Computed values

When La2Rh4Sb3 (Cmce, No. 64) is calculated with r²SCAN, the crystallographic density D_x is 9.43 g/cc, the energy above the lowest-energy combination of other phases is 44 meV/atom, the E_coh per atom is 5.01 eV/atom and the electronic DOS g(E_F) is 0.62 per eV per atom.
When Zr5CuPb3 (P63/mcm, No. 193) is calculated with r²SCAN+rVV10, the crystallographic density D_x is 9.75 g/cc, the energy above the lowest-energy combination of other phases is -45 meV/atom, the E_coh per atom is 5.23 eV/atom and the electronic DOS g(E_F) is 0.67 per eV per atom.
We ran r²SCAN on Sr3Pd2Zn2P4 (P-3m1, No. 164) and found that its crystallographic density D_x is 5.16 g/cc, its energy above the lowest-energy combination of other phases is 1 meV/atom, its E_coh per atom is 3.72 eV/atom and its electronic DOS g(E_F) is 0.22 per eV per atom.
When Zr2Ni3Rh3 (Pmmm) is calculated with r²SCAN, the crystallographic density D_x is 9.80 g/cc, the energy above the lowest-energy combination of other phases is -1 meV/atom, the E_coh per atom is 5.81 eV/atom and the electronic DOS g(E_F) is 0.44 per eV per atom.
We ran r²SCAN on AuAs2 (C2/c) and found that its crystallographic density D_x is 8.78 g/cc, its energy above the lowest-energy combination of other phases is 5 meV/atom, its E_coh per atom is 3.09 eV/atom and its electronic DOS g(E_F) is 0.39 per eV per atom.
When Mn2Sb2O7 (Fd-3m, No. 227) is calculated with r²SCAN, the crystallographic density D_x is 5.91 g/cc, the energy above the lowest-energy combination of other phases is 83 meV/atom and the E_coh per atom is 4.54 eV/atom.
We ran r²SCAN on thiospinel NiRh2S4 and found that its crystallographic density D_x is 5.75 g/cc, its energy above the lowest-energy combination of other phases is -3 meV/atom, its E_coh per atom is 4.50 eV/atom and its electronic DOS g(E_F) is 0.50 per eV per atom.
When MgPt2Ge (P63/mmc) is calculated with r²SCAN, the crystallographic density D_x is 12.17 g/cc, the energy above the lowest-energy combination of other phases is 60 meV/atom, the E_coh per atom is 4.88 eV/atom and the electronic DOS g(E_F) is 0.38 per eV per atom.
We ran r²SCAN on gamma-Nb4N3 (I4/mmm, No. 139) and found that its crystallographic density D_x is 8.25 g/cc, its energy above the lowest-energy combination of other phases is 80 meV/atom, its E_coh per atom is 6.86 eV/atom and its electronic DOS g(E_F) is 0.35 per eV per atom. Measurements on NbN0.75 (alloy, tetragonal, I4/mmm) find a density of 8.32 g/cm³ (300 K, 42.9 at.% N).
We ran r²SCAN+rVV10 on Na2W2O7 (Cmc21, No. 36) and found that its crystallographic density D_x is 6.43 g/cc, its energy above the lowest-energy combination of other phases is -2 meV/atom and its E_coh per atom is 5.90 eV/atom.
We ran r²SCAN+rVV10 on Pd15P2 (R-3, No. 148) and found that its crystallographic density D_x is 10.99 g/cc, its energy above the lowest-energy combination of other phases is 2 meV/atom, its E_coh per atom is 4.61 eV/atom and its electronic DOS g(E_F) is 0.35 per eV per atom.
We ran r²SCAN on ZnSc2Se4 (Fd-3m) and found that its crystallographic density D_x is 4.70 g/cc, its energy above the lowest-energy combination of other phases is 14 meV/atom and its E_coh per atom is 4.44 eV/atom.
When LuFeCo2 (R-3m, No. 166) is calculated with r²SCAN, the crystallographic density D_x is 10.13 g/cc, the energy above the lowest-energy combination of other phases is 21 meV/atom, the E_coh per atom is 4.81 eV/atom and the electronic DOS g(E_F) is 0.65 per eV per atom.
We ran r²SCAN on BeZn15Ge16P32 (I-4, No. 82) and found that its crystallographic density D_x is 4.13 g/cc, its energy above the lowest-energy combination of other phases is 2 meV/atom and its E_coh per atom is 3.36 eV/atom.
When Ag3Cd (I4/mmm, No. 139) is calculated with r²SCAN+rVV10, the crystallographic density D_x is 10.31 g/cc, the energy above the lowest-energy combination of other phases is -4 meV/atom, the E_coh per atom is 2.77 eV/atom and the electronic DOS g(E_F) is 0.26 per eV per atom.
When Sr8Pa3RuF44 (P1) is calculated with r²SCAN, the crystallographic density D_x is 4.27 g/cc, the energy above the lowest-energy combination of other phases is 51 meV/atom and the E_coh per atom is 4.70 eV/atom.
We ran r²SCAN+rVV10 on Cu2GeSe2S (Cc, No. 9) and found that its crystallographic density D_x is 5.36 g/cc, its energy above the lowest-energy combination of other phases is 32 meV/atom and its E_coh per atom is 3.77 eV/atom.
When GdCl3 (Cmcm, No. 63) is calculated with r²SCAN, the crystallographic density D_x is 4.31 g/cc, the energy above the lowest-energy combination of other phases is -804 meV/atom and the E_coh per atom is 4.58 eV/atom. When it is measured, the density is 4.515 g/cm³ (orthorhombic, 298 K, X-ray density).
When Ni3O4 (Cmmm, No. 65) is calculated with r²SCAN, the crystallographic density D_x is 5.84 g/cc, the energy above the lowest-energy combination of other phases is 10 meV/atom and the E_coh per atom is 4.73 eV/atom.
When Y3GeN2 (P63/mmc) is calculated with r²SCAN+rVV10, the crystallographic density D_x is 5.81 g/cc, the energy above the lowest-energy combination of other phases is 107 meV/atom, the E_coh per atom is 6.03 eV/atom and the electronic DOS g(E_F) is 0.17 per eV per atom.
We ran r²SCAN+rVV10 on zincblende AlAs (F-43m, No. 216) and found that its crystallographic density D_x is 3.73 g/cc, its energy above the lowest-energy combination of other phases is -606 meV/atom and its E_coh per atom is 4.01 eV/atom. Experiment gives it a density of 3.76 g/cm³ (zincblende) and a cohesive energy of 178 kcal/mol.
When ScSbS3 (R3m) is calculated with optB86b-vdW, the crystallographic density D_x is 3.87 g/cc and the energy above the lowest-energy combination of other phases is 63 meV/atom.
When BaRhSb2 (Cmcm, No. 63) is calculated with GGA-PBEsol, the crystallographic density D_x is 7.59 g/cc, the energy above the lowest-energy combination of other phases is -34 meV/atom and the electronic DOS g(E_F) is 0.49 per eV per atom.
We ran r²SCANh on Sr15PdGe16O48 (I4/mmm) (no spin) and found that its crystallographic density D_x is 6.40 g/cc.